Calculated properties

G₀W₀@r2SCAN + r2SCAN+rVV10 relaxation energies gives Ni on W's site in 2H-WSe2 (space group P63/mmc) (remark: less sure for a partly filled d or f shell; a charge may not be stable; not converged with the cell's size; not checked against measurements) a transition level ε(2-/-) measured from the VBM of 1.35 eV.
G₀W₀@r2SCAN + r2SCAN relaxation energies gives the Si interstitial in ScAl₇N₈ (space group No. 8) (ordered phase of the alloy) (remark: a lower state may be missing; the guest may have taken a host atom's site; an unsure finite-size correction; the host's gap may be too narrow; not converged with the cell's size; not checked against measurements) a transition level ε(3+/4+) measured from the VBM of 2.61 eV and a transition level ε(2+/3+) measured from the VBM of 2.76 eV.
DD-r2SCAN predicts that an oxygen divacancy (Va_O–Va_O) in o-hafnia (space group No. 29) (most favourable atomic arrangement for each defect charge) (remark: the pair may not be bound; a doubtful electronic state; its two charges lie on unlike sites or axes; not checked against measurements) has a transition level ε(2+/4+) measured from the VBM of 4.09 eV, a pressure coefficient of the (+4/+2) charge transition level with respect to the valence band edge of -2 meV/GPa and a pressure dependence of the (+4/+2) level depth below EC, d(EC − ET)/dP of 13 meV/GPa.
HSE06 predicts that a substitutional Ga impurity at the Y site in cubic yttria (substitutional site 8a, coordination number 6 with O ligands, mean bond length at the site 2.28 Å) (remark: the host's gap may be too narrow) has a transition level ε(2-/0) measured from the VBM of 4.62 eV and a transition level ε(2-/0) measured down from the CBM of 1.03 eV.